YMoN3(100) (space group Ama2, orthorhombic), 11.2 Å thick by mBEEF => calculated Eg 1.75 eV
BaPt2P3 (space group P21/c, monoclinic), Pd incorporated on the Pt sublattice (PdPt) (site 1 of 3), sublattice concentration 1/8 by DFT (LDA) => calculated energy separation between the highest filled and lowest empty states 0.112 eV
NaAgIn2Te4(100) (space group I-42m, tetragonal), 16.0 Å thick by HISS => calculated minimum direct band gap 1.247 eV
MgFeIr2(110) (space group Fm-3m, cubic), 4.3 Å thick by SevenNet-0 (machine-learned potential) => surface energy σ 1.33 J m-2
ordered Ti3Fe2Al0.5In0.5 (space group I4/mmm, tetragonal) by SevenNet-0 (machine-learned potential) => polycrystalline shear wave velocity 1.950 km s⁻¹, elastic-constant Debye temperature TD 267.5 K
Al7InP8 (space group P-3m1) by PET-OMat-S (machine-learned potential) => bulk modulus K 93 GPa
NbMo2Al12 (space group Cm, monoclinic) by DFT-r2SCAN => formation energy from the elements -0.23 eV atom⁻¹
HfNbTi2O8 (space group Pmm2, orthorhombic), N incorporated on the O sublattice (NO) (site 8 of 8), sublattice concentration 1/16 by DFT (LDA) => density of states N(E) averaged over approximately EF ± 0.4 eV 0.235 states/eV per atom
ScSe (scandium monoselenide) (space group P63/mmc, hexagonal), (11-20) slab, 3.7 Å thick by DFT (LDA) => density of states N(E) averaged over approximately EF ± 0.4 eV 0.756 states/eV per atom
Sc2Ru3Al (space group Cmmm), (100) surface, 8.7 Å film by DFT-HSE06 => work function φ 4.18 eV
Ga5AlN3Sb3 (space group Cm), neutral O interstitial, 36-atom cell by DFT-PBEsol => calculated energy separation between the highest filled and lowest empty states 0.000 eV
Au8Ag3, (100) film, about 13 Å thick ({510} on the underlying cubic axes), with Pt for the outermost Au by DFT-r2SCAN => work function φ 5.06 eV
MnCr2TaO8, (010)-oriented film, thickness ≈ 10 Å, indices referred to the ordered cell, Se substituted for the outermost O by DFT-PBEsol => density of states N(E) averaged over approximately EF ± 0.2 eV 0.443 states/eV per atom, degree of spin polarisation around EF 61.61 %, largest on-site spin moment 2.635 Bohr magnetons
ordered Ga0.625Al0.375P0.25As0.75 (space group Pm, monoclinic), neutral antisite Ga on the P sublattice (GaP) (next to 2 Al and 2 Ga), vs. pure elements, 32 atoms/cell by PET-OMat-S (machine-learned potential) => E_f 2.55 eV
MgGa2Te4 (space group R-3m) by r2SCAN+D3(BJ) => formation energy from the elements -0.55 eV atom⁻¹
MoRhP(010) (space group Pnma, orthorhombic), 7.8 Å thick by DFT-r2SCAN => work function φ 4.72 eV
BaCa2Zn2Ga2 (space group R-3m, rhombohedral) by DFT-r2SCAN => volume 26.8 Å^3/atom
Zr3AgZn2 (space group P4/mmm), neutral Ag-on-Zr antisite (13-fold site), 24-atom cell by DFT-r2SCAN => average outward movement of the atoms coordinating the defect site -0.044 Å, largest displacement of a host atom 0.192 Å
RbHS (rubidium hydrosulfide) (space group Cmcm, orthorhombic), neutral S interstitial (S_i), vs. pure elements, 24 atoms/cell by DFT-r2SCAN => E_f 0.46 eV
CuInS2 (copper indium sulfide), (010)-oriented film, thickness ≈ 8 Å, indices referred to the ordered cell, Se substituted for the outermost S by MGGAC => IP 5.43 eV
Pd6Pt2In (space group Immm) by vdW-DF-C09 (remark: doubtful: it includes the strain energy of another functional's geometry) => alloy formation enthalpy from the I4/mmm parent compounds Pt8In and Pd8In -16.43 meV per atom
SbAlTe3(010) (space group P21/m, monoclinic), 6.1 Å thick by EV93 => conduction band minimum below the vacuum level 3.96 eV
Cs2MgCl4(100) (space group I4/mmm, tetragonal), 10.1 Å thick by MS-PBEl => surface energy σ 0.13 J m-2
Rb2ReFCl5 (space group I4mm, tetragonal), neutral vacant Re site (VRe), 36-atom supercell by DD-r2SCANH (remark: doubtful) => calculated largest spacing between adjacent energy levels near the Fermi level 1.158 eV, calculated energy separation between the highest filled and lowest empty states 1.158 eV, total spin moment per cell 5 Bohr magnetons, largest on-site spin moment 1.169 Bohr magnetons